Computed values

Compound & System & Functional & Remark & Result \\
\hline
N on O's site near the interface of amorphous HfO2 on amorphous InGaZn4O7 & 1.7 Å into the amorphous HfO2 from interface 2, at a site bonded to 3 Hf & HISS & one site in one model; includes a wider rearrangement of the stack; not converged with the cell's size; the same calculation in HSE06 missed its lab check & (+5/-1) charge transition level above the a-InGaZn$_4$O$_7$ VBM 2.75 eV \\
O-site N near the a-Al$_2$O$_3$/a-InGaZn$_4$O$_7$ interface & 1.0 Å deep in the a-InGaZn$_4$O$_7$ layer measured from interface 1, bonded to 1 Al, 2 Ga and 1 Zn & DFT (r2SCAN) & one site in one model; a metastable level in HSE06; the glass itself may hold the carrier; includes a wider rearrangement of the stack; the same calculation in HSE06 missed its lab check & (+3/+2) charge transition level above the a-InGaZn$_4$O$_7$ VBM 0.16 eV; (+2/+1) charge transition level above the a-InGaZn$_4$O$_7$ VBM 0.72 eV; (+2/0) charge transition level above the a-InGaZn$_4$O$_7$ VBM 0.37 eV; (+1/0) charge transition level above the a-InGaZn$_4$O$_7$ VBM 0.02 eV \\